Computed values

- TiTaAl₆ (space group C2/m, #12): PET-OMat-S (machine-learned potential) energy of formation -0.36 eV per atom
- Cs₂TiWI₆ (space group P3̄m1, #164): DFT (PBE) energy of formation -0.77 eV per atom
- WMoO₆ (space group C2/m, #12): SCAN (remark: doubtful: it includes the strain energy of another functional's geometry) energy of formation -2.11 eV per atom
- GaNb2AsS4 (space group P-3m1): DFT (PBE) energy of formation -0.77 eV per atom
- sigma-phase Ta₂Al: DFT (PBE) energy of formation -0.25 eV per atom [measured: formation enthalpy -34.2 kJ/mol (298 K, Knudsen effusion mass spectrometry)]
- SnGeC₆ (space group P4̄2m, #111): DFT (PBEsol) energy of formation 1.28 eV per atom
- SnAl₂HfO₆ (space group P4/mmm, #123): DFT (PBEsol) (remark: doubtful: it includes the strain energy of another functional's geometry) energy of formation -2.59 eV per atom
- ZrTa (space group Pm-3m): DFT (PBE) (remark: doubtful: it includes the strain energy of another functional's geometry) energy of formation 0.24 eV per atom
- In₆GaSb₇ (space group R3m, #160): DFT (PBE) (remark: doubtful: it includes the strain energy of another functional's geometry) energy of formation -0.11 eV per atom
- Sn₆SSe₃Te₂ (space group Pm, #6): PET-OMAD-S (machine-learned potential) energy of formation -0.39 eV per atom
- CsRbSnBr₃I₃ (space group C2, #5): DFT (PBE) energy of formation -1.35 eV per atom
- HfTiSiGeO₈ (space group I4̄m2, #119): SevenNet-0 (machine-learned potential) energy of formation -2.68 eV per atom